DFT results

NiH (Pm-3m, no. 221) by DFT-PBE → magnetic moment 0.11 μ_B/atom
AgTlPo (Pnma, no. 62) by r2SCAN+rVV10 → magnetic moment 0.00 μ_B/atom
YNiSb2 (P4/nmm, no. 129) by DFT-r2SCAN → magnetic moment 0.00 μ_B/atom
BaDy2NiO5 (Immm, no. 71) by r2SCAN+U (remark: 4f moments left out) → magnetic moment 0.00 μ_B/atom
cubic spinel ZnIn2O4 by r2SCAN+U → magnetic moment 0.00 μ_B/atom
RbSrAs (P4/nmm, no. 129) by r2SCAN+rVV10 → magnetic moment 0.00 μ_B/atom
AsOCl3 (Pnma, no. 62) by r2SCAN+D4 → magnetic moment 0.00 μ_B/atom
PbCu2O3 (C2/c) by DFT-r2SCAN → magnetic moment 0.00 μ_B/atom
GdPd (Pm-3m, no. 221) by DFT-r2SCAN → magnetic moment 0.00 μ_B/atom
Na2RhGeO6 (R3, no. 146) by DFT-r2SCAN → magnetic moment 0.00 μ_B/atom
CsNaMoO4 (Pc, no. 7) by r2SCANh → magnetic moment 0.00 μ_B/atom
ScTa2C3 (I4/mmm, no. 139) by DFT-PBEsol → magnetic moment 0.00 μ_B/atom
LuNi5 (P6/mmm, no. 191) by DFT-PBE → magnetic moment 0.27 μ_B/atom
MgNiSb (P4/nmm, no. 129) by r2SCAN+rVV10 → magnetic moment 0.00 μ_B/atom
La2VReO6 (P2_1/c, no. 14) by DFT-r2SCAN → magnetic moment 0.00 μ_B/atom
CuO (I41/acd) by DFT-r2SCAN → magnetic moment 0.00 μ_B/atom
RbAgPSe3 (C2/m, no. 12) by r2SCAN+rVV10 → magnetic moment 0.00 μ_B/atom
Th3C (P-3m1, no. 164) by DFT-r2SCAN → magnetic moment 0.00 μ_B/atom
SrYb2(PO4)2 (R-3m, no. 166) by r2SCAN+rVV10 → magnetic moment 0.00 μ_B/atom
V2CrSi3B3 (Cmcm, no. 63) by DFT-PBE → magnetic moment 0.00 μ_B/atom
La2MnNi3 (R-3m) by DFT-r2SCAN → magnetic moment 0.57 μ_B/atom
Mn2CuZn (Fm-3m, no. 225) by DFT-r2SCAN → magnetic moment 0.00 μ_B/atom
rock-salt TlBr (Fm-3m) by vdW-DF-cx → magnetic moment 0.00 μ_B/atom
PbHgF3 (I4/mmm, no. 139) by r2SCAN+rVV10 → magnetic moment 0.00 μ_B/atom